Calculated properties

| compound | space group | system | measured | theory | remark | formation energy [eV per atom] |
|---|---|---|---|---|---|---|
| MgHg4STeSe3 | Pm | - | - | r2SCAN | - | -0.42 |
| tetragonal Ge$_{2}$Ti$_{2}$W | P4/mbm, no. 127 | - | - | PET-OMat-S (machine-learned potential) | - | -0.48 |
| monoclinic C$_{3}$Ta$_{2}$Y$_{2}$ | C2/m, no. 12 | - | - | r²SCAN+D3(BJ) | doubtful: it includes the strain energy of another functional's geometry | -0.67 |
| monoclinic AsPSbY$_{3}$ | C2/m, no. 12 | - | - | PET-OMAD-S (machine-learned potential) | - | -1.46 |
| rhombohedral LiN$_{3}$ (lithium azide) | R$\bar{3}$m, no. 166 | - | LiN3 (C2/m): formation enthalpy 10.8 kJ/mol (298 K) | MACE-MPA-0 (machine-learned potential) | - | -0.23 |
| RhTeS2 | R-3m | - | - | r2SCAN | - | -0.36 |
| TaNb2MoAs8 | Pm | - | - | PET-OMat-S (machine-learned potential) | - | -0.40 |
| hexagonal AuSnU | P6$_{3}$/mmc, no. 194 | - | - | PBEsol | - | -0.19 |
| monoclinic MoSe$_{4}$Ti | Cm, no. 8 | - | - | vdW-DF3-opt2 | doubtful: it includes the strain energy of another functional's geometry | -0.80 |
| monoclinic AsGa$_{4}$N$_{2}$P | Cm, no. 8 | - | - | r2SCAN | - | -0.22 |
| Lu2NbVO8 | I-4m2 | - | - | WC | - | -3.13 |
| orthorhombic Fr$_{2}$Ni$_{3}$Te$_{4}$ | Fmmm, no. 69 | - | - | r²SCAN+rVV10 | - | -0.53 |
| PbMgAsO4F | C2/c | - | - | SCAN+rVV10 | doubtful: it includes the strain energy of another functional's geometry | -2.18 |
| TiTa2Nb3Ge3 | R3 | - | - | PET-OMat-S (machine-learned potential) | - | 0.00 |
| orthorhombic GeLaPtSi | Amm2, no. 38 | - | - | r2SCAN | - | -1.05 |
| TiPtSe4 | C2/m | sheet, 1 layer | - | r²SCAN+rVV10+SOC | doubtful: it includes the strain energy of another functional's geometry | -0.75 |